Computed values

| Crystal | System | Method | Remark | Trap level E_t(0/-2) referenced to E_V of orthorhombic Hf0.5Zr0.5O2 [eV] |
|---|---|---|---|---|
| O vacancy with 2 La in place of Hf and Zr beside it near the interface of orthorhombic Hf0.5Zr0.5O2(100) on amorphous SiO2 | within orthorhombic-phase Hf0.5Zr0.5O2 at a distance of 0.3 Å from interface 1 | TASK | one site in one model; the same calculation in HSE06 missed its lab check | 4.58 |